formula  system  theory  remark  result
amorphous Ga2O3 (a-Ga2O3)  Ga atom (bonded to 5 O; 3.21 Å from the defect) at an O vacancy (charge +2; the missing O was bonded to 3 Ga; nearest metals Ga at 1.8 Å, Ga at 2.2 Å, Ga at 2.4 Å, Ga at 2.4 Å and Ga at 3.2 Å)  r²SCAN  such values missed their lab check; a learned potential made the glass; includes a lasting rearrangement of the glass  ⁷¹Ga quadrupolar coupling constant C_Q 17.2 MHz; quadrupole asymmetry parameter η 0.44
low-density a-InGaZnO4 (ρ = 5.24 g/cm³)  Ga atom (bonded to 4 O; 3.08 Å from the defect) at interstitial H (charge -1; as H on metal; nearest metals Zn at 1.6 Å, In at 2.0 Å, Ga at 2.9 Å, Ga at 3.1 Å and In at 3.3 Å)  r²SCAN  such values missed their lab check; a learned potential made the glass; usually not the lowest form at this charge  ⁷¹Ga quadrupolar coupling constant C_Q 13.2 MHz; quadrupole asymmetry parameter η 0.77
amorphous indium gallium oxide with an atomic In:Ga ratio of 1:5  Ga atom (bonded to 4 O; 3.40 Å from the defect) at an O vacancy (charge 0; the missing O was bonded to 1 In and 2 Ga; nearest metals In at 1.5 Å, Ga at 1.8 Å, Ga at 2.5 Å, Ga at 3.4 Å and Ga at 3.7 Å)  LAK on r2SCAN geometries  such values missed their lab check; a learned potential made the glass  ⁷¹Ga quadrupolar coupling constant C_Q 16.9 MHz